Calculated properties

Calculations on an In atom (bonded to 3 C, and to O of the surface) of intact adsorbed InMe3 on Al2O3 (amorphous, 7.2 surface OH per nm²) (surface coverage 0.90 nm⁻²) with r2SCAN+rVV10 (remark: one small patch, and a learned potential made the glass; the surface is metastable, as it has a lower form; at best metastable, as a reacted form is lower; a bond of the surface opens) yield a distance from In to its nearest bonded C neighbour of 2.18 Å, a distance from In to its farthest bonded C neighbor of 2.20 Å, a r(In_ads–O_surf) of 2.29 Å and a vertical distance above the highest heavy atom of the adsorbate-free surface of 1.0 Å.